Computed values

Q: What does GGA-PBE give for HfSnO<sub>4</sub> (space group Cmmm) (+1.6% (010) biaxial strain)?
A: The average ε<sub>∞</sub> is 4.567.

Task: estimate the PET-OMat-S+D3(BJ) (machine-learned potential) result for CsNaPb<sub>2</sub>Br<sub>6</sub> (space group P4/mmm).
Answer: lowest zone-center optical phonon frequency (negative if imaginary) 14.55 cm-1